Computed values

Q: What does RPBE//rev-vdW-DF2 give for the reaction Ru(EtCp)(dmpd)* → Ru(CH3C(CH)CHC(CH2)CH3)(EtCp)* + H* on Ru(10-15) precovered with 5.9 O per nm² (1.69 nm² cell, dmpd: 2,4-dimethylpentadienyl) (remark: the layer rearranges into a higher form than its reference, and a lower one may exist; the search may have missed a lower arrangement of the layer)?
A: The intrinsic activation energy of the surface step, from the adsorbed reactant is 0.51 eV, the E$_{TS}$ relative to the gas-phase reactant is 0.15 eV and the TS energy shift, covered minus clean surface, gas-referenced is 1.32 eV.

Task: estimate the rev-vdW-DF2 result for CHCCHC_ad → 2 CHC_ad on Rh(100) (remark: this method missed its lab check).
Answer: intrinsic activation energy of the surface step, from the adsorbed reactant 0.94 eV

Task: estimate the RPBE//rev-vdW-DF2 result for CH$_{3}$OH* → CH$_{3}$O* + H* on Mo(110) already carrying 2.9 × 10¹⁴ (CH$_{3}$)$_{3}$CN/cm² (in-plane cell area 1.75 nm²) (remark: the reactant is unbound in this method, so this means little).
Answer: intrinsic activation energy of the surface step, from the adsorbed reactant 0.29 eV

Task: estimate the optB88-vdW//rev-vdW-DF2 result for the reaction SiCl4* → SiCl3* + Cl* on Co/Si-terminated CoSi(100) precovered with 3.4 PF3 per nm² (1.17 nm² cell) (remark: the same calculation in rev-vdW-DF2 missed its lab check on clean surfaces' barriers; DFT didn't follow the whole path).
Answer: intrinsic activation energy of the surface step, from the adsorbed reactant 0.51 eV and TS energy shift, covered minus clean surface, gas-referenced -0.20 eV

Q: What does RPBE//rev-vdW-DF2 give for the reaction Ti(cyclo[CCHCHCHCH])* → Ti* + cyclo[CCHCHCHCH]* on Al-terminated γ-TiAl(110) precovered with 15.3 Al per nm² (in-plane cell area 1.37 nm²) (remark: the surface itself rearranges; the layer rearranges into a higher form than its reference, and a lower one may exist; the barrier may be far too high, as the path may not begin at the reactant's lowest pose; only an estimate, as no saddle converged)?
A: The intrinsic activation energy of the surface step, from the adsorbed reactant is 2.08 eV.

Q: What does r2SCAN+rVV10//rev-vdW-DF2 give for Si$_{2}$H$_{6}$* → SiH$_{3}$SiH$_{2}$* + H* on Si-terminated PtSi(011) (b < a < c) with 6.3 Cl nm⁻² preadsorbed (in-plane cell area 1.58 nm²) (remark: the same calculation in rev-vdW-DF2 missed its lab check on clean surfaces' barriers)?
A: The intrinsic activation energy of the surface step, from the adsorbed reactant is 0.52 eV and the E$_{TS}$ relative to the gas-phase reactant is 0.24 eV.

Task: estimate the rev-vdW-DF2 result for the conversion of adsorbed Ir(chd) into adsorbed Ir(cyclo[CH$_{2}$CHCHCHCHCH]) plus adsorbed H on iridium (211) (chd: 1,3-cyclohexadiene) (remark: this method missed its lab check; the barrier may be far too high, as the path may not begin at the reactant's lowest pose).
Answer: intrinsic activation energy of the surface step, from the adsorbed reactant 0.36 eV

Task: estimate the rev-vdW-DF2 result for the reaction Zr(CH3NCH2)* → Zr* + CH3NCH2* on Al-terminated D023-ZrAl3(110) (remark: this method missed its lab check).
Answer: intrinsic activation energy of the surface step, from the adsorbed reactant 1.23 eV